DFT results

r²SCAN gives BaMn₂As₂ (No. 139) (at T = 300 K) a third-order anharmonic force in classically sampled thermal configurations as a percent of the harmonic force of 20, a Γ_4ph as a percentage of Γ_total for heat-carrying phonons of 14 and a percentage contribution of tunneling to thermal conductivity of 2.
r2SCAN + SOC gives kermesite (Sb2OS2) (P-1) a number density of carriers of each sign without doping at 900 K of 2.1e+16 cm^-3.
r²SCAN predicts that SrCaAl₂Si₂N₆ (No. 1) (remark: signs depend on the cell's orientation) has a frequency-doubling coefficient d11 of 3.40 pm/V, a frequency-doubling coefficient d12 of -1.82 pm/V, a frequency-doubling coefficient d13 of -1.02 pm/V, a frequency-doubling coefficient d31 of 0.68 pm/V, a frequency-doubling coefficient d16 of 0.35 pm/V and a frequency-doubling coefficient d22 of 0.33 pm/V.
HSE06 + SOC predicts that holes in BaSb₂Xe₅F₂₂ (No. 69) (remark: The holes are so heavy that they may hop rather than move in bands, which the calculation assumes) has a thermoelectric power at 600 K and a carrier density of 1e+18 cm⁻³ of 702 μV/K, a thermoelectric power at 600 K and a carrier density of 1e+19 cm⁻³ of 504 μV/K, a thermoelectric power at 600 K and a carrier density of 1e+20 cm⁻³ of 304 μV/K and a thermoelectric power at 600 K and a carrier density of 1e+21 cm⁻³ of 85 μV/K.
r²SCAN gives BaB4S7 (Pmn21) a clamped-ion dielectric permittivity ε(∞) of 5.94, an ionic dielectric constant of 3.61, an optical index n of 2.44, a birefringence of 0.034, a reflectance R (hν < Eg) of 0.175 and an electronic part of the polarisability (αel) of 29.8 Å³ per formula unit.
r²SCAN gives NbP₂S₈ (No. 118) a frequency of the highest phonon mode of 659 cm⁻¹, a highest zone-centre LO frequency of 655 cm⁻¹, an average phonon frequency of 281 cm⁻¹, a Debye temperature from the mean lattice vibrational frequency of 539 K, a largest phonon band gap of 63 cm⁻¹ and a zero-point energy of 52.2 meV per atom.
r2SCAN+rVV10 gives SrHfTe3 (C2/m) a single-axis rms displacement u_rms (Sr, 298 K) of 0.129 Å, a single-axis rms displacement u_rms (Hf, 298 K) of 0.115 Å and a single-axis rms displacement u_rms (Te, 298 K) of 0.115 Å.
r2SCAN+U and HSE06 gives VSbO₄ (No. 109) (remark: signs depend on the cell's orientation) a piezoelectric tensor component e15 of -0.16 C/m², a piezoelectric tensor component e31 of 0.06 C/m² and a piezoelectric tensor component e33 of 0.17 C/m².